{"formula": "amorphous gallium-zinc oxide (5:1 Ga:Zn)", "case": "O atom (bonded to 2 Ga and 1 Zn; 2.77 Å from the defect) at an O vacancy holding two H (charge 0; as two H on metals; the missing O was bonded to 3 Ga; nearest metals Ga at 1.9 Å, Ga at 2.1 Å, Ga at 2.6 Å, Ga at 3.0 Å and Ga at 3.4 Å)", "xc": "r2SCAN", "remark": "such values missed their lab check; a learned potential made the glass; the sign means little, as η is near 1", "¹⁷O quadrupole coupling constant (C_Q) [MHz]": -5.32, "electric-field-gradient (EFG) asymmetry η": 0.91}
{"formula": "clean GaAs(110) slab", "case": "surface As atom (bonded to 3 Ga, and to Si of the adsorbate; 0.4 Å below the adsorbate-free surface's top heavy atom) beside reacted Si2Cl6 (split into Cl5Si2 (on As) and Cl (on Ga)), coverage 0.74 per nm²", "xc": "r²SCAN ΔSCF on r²SCAN+rVV10 geometries", "remark": "its lab check passed, but had no case like this; its calibration, in a metal, may not carry over; other products may be lower", "As 3d5/2 core ionization energy (relative to the vacuum level of the surface with no adsorbate, calibrated using one experimental peak) [eV]": 46.19}
{"formula": "β-Ga2O3, clean (010) surface", "case": "ordered monolayer of the amine C12H27N (R-NH2 → RNH2*, R = dodecyl), 1.46 molecules per nm², 1 per cell", "xc": "rev-vdW-DF2", "remark": "this kind of calculation missed its lab check; such changes were mostly too negative", "work function shift ΔΦ on coating (vacuum-level step, excluding band bending) [eV]": -0.93}
{"formula": "Ti5Si3", "sg": "P63/mcm", "case": "Ar trapped at a vacancy of Si, Ar next to 8 Ti", "xc": "r²SCAN+rVV10 on rescaled r²SCAN geometries", "remark": "not checked against measurements", "interstitial Ar–vacancy binding energy without zero-point correction (positive = attractive) [eV]": 0.80, "zero-point-corrected vacancy binding energy E_bind of interstitial Ar (ZPE from r2SCAN, positive when binding is favorable) [eV]": 0.81}
{"formula": "α-quartz SiO2", "sg": "P3221", "case": "N on O's site next to interstitial Li, charge +1, spin 1/2, about C1 symmetry, nucleus: O with 2 Si at 1.60 to 1.62 Å, 2.67 Å from the atom with the most spin", "xc": "HSE06", "site-projected net spin of p character (PAW sphere) [electrons]": 0.023}
{"formula": "IGZO", "sg": "R3m", "case": "substitutional Sb on the Zn site, ordered model, charge +3", "xc": "PBEsol (partly with r²SCAN force constants) + T-matrix", "remark": "not checked against measurements; the defect's scattering is probably a little low; a charged defect's resonance can depend on the cell's size; the real, disordered material conducts heat much less well", "f_res,min from the phonon scattering phase shifts, sharp or broad resonance [THz]": 2.4}
{"formula": "WSSe homobilayer with atomic sequence Se-W-S-S-W-Se from the bottom, on the sliding pathway from AbA BcB to AbA CaC", "case": "under a vertical pressure of 8 GPa, sites lettered from the bottom, anions in capitals", "xc": "HSE06-D3(BJ) on r²SCAN+rVV10 geometries", "remark": "not checked against measurements", "change in the vacuum-to-vacuum electric potential difference, top minus bottom [mV]": 301.6, "out-of-plane 2D switchable polarisation (magnitude of ΔP_z/2) [pC/m]": 1.335}
{"formula": "a bilayer of PtSSe (S-Pt-Se from the bottom) on ZrS2 in AbC BaC stacking", "case": "sites lettered from the bottom, anions in capitals, strained to a common lattice", "xc": "rev-vdW-DF2", "remark": "not checked against measurements", "energy of the valence band top measured from the vacuum level above [eV]": -5.598, "conduction band minimum relative to the top vacuum level [eV]": -5.006}
{"formula": "amorphous 4:1:1 indium-gallium-zinc oxide", "case": "Zn atom (neighbours O at 1.88, 1.90 and 2.05 Å; nearest metal In at 2.90 Å; 1.92 Å from the defect) at an O vacancy with one H 3.5 Å away (charge 0; as H on metal; the missing O was bonded to 2 In, 1 Ga and 1 Zn; the metals nearest to the vacant site are Zn at 1.9 Å, In at 1.9 Å, Zn at 2.7 Å, In at 2.7 Å and In at 3.5 Å)", "xc": "LAK on r²SCAN geometries", "remark": "not checked against measurements; a learned potential made the glass; it may ionize in a larger cell; the isotropic part lacks core polarization; this form is never the stable one in HSE06", "⁶⁷Zn isotropic hyperfine parameter A_iso [MHz]": 216, "⁶⁷Zn hyperfine principal value (smallest in magnitude) [MHz]": 203, "⁶⁷Zn hyperfine coupling A_yy (intermediate-magnitude principal value) [MHz]": 208, "largest-magnitude ⁶⁷Zn A-tensor principal component [MHz]": 236}
{"formula": "interstitial H in the near-interface region of the SiO2/GaN(1-100) system", "case": "0.9 Å into the amorphous SiO2 from interface 2, bonded to 1 O at charge +1, bonded to 1 Si at charge -1, Fermi level at the VBM of GaN, against H2 molecules", "xc": "HSE06", "remark": "one site in one model; not checked against measurements", "formation energy of the +1 charge state [eV]": -2.47}
{"formula": "gas-phase formation of YCl2I and SiH2ClI from YCl3 and SiH2I2 via ligand exchange", "xc": "transition-state theory with Eckart tunneling on ωB97M-V//ωB97X-D3(BJ)", "remark": "not checked against measurements", "base-10 logarithm of the limiting high-pressure rate constant k_∞ in cm³ molecule⁻¹ s⁻¹ at 100 °C": -17.0, "base-10 logarithm of the limiting high-pressure rate constant k_∞ in cm³ molecule⁻¹ s⁻¹ at 200 °C": -16.5, "base-10 logarithm of the limiting high-pressure rate constant k_∞ in cm³ molecule⁻¹ s⁻¹ at 300 °C": -16.3, "base-10 logarithm of the limiting high-pressure rate constant k_∞ in cm³ molecule⁻¹ s⁻¹ at 400 °C": -16.0}
{"formula": "N(CH3)2* → CH3NCH2* + H* on Si-terminated Mo3Si(110) with 11.8 Si/nm² preadsorbed", "case": "1.35 nm² cell", "xc": "rev-vdW-DF2", "remark": "this method missed its lab check on clean surfaces' barriers; the surface itself rearranges; the barrier may be too low, as DFT didn't follow the whole path", "activation energy (E_a) relative to the adsorbed reactant state [eV]": 1.50, "reverse barrier referenced to the products adsorbed separately [eV]": 1.45}